compound; space group; theory; result
Sc2In2YN5; R3m; PBEsol0; "elastic constant C33 393.2 GPa; elastic constant C44 102.2 GPa; Poisson's ratio (Hill average) 0.254; longitudinal speed of sound in a polycrystal 7.526 km/s; transverse speed of sound in a polycrystal 4.321 km/s; elastic Debye temperature 621.9 K"
RbAuO2; #12; PBEsol; "hole mass (harmonic mean over directions) 1.421 m_e; shear modulus (Hill average) 14.67 GPa; Young's modulus (Hill average) 39.95 GPa; median energy of the optical transitions 5.903 eV; Poisson's ratio (Hill average) 0.361"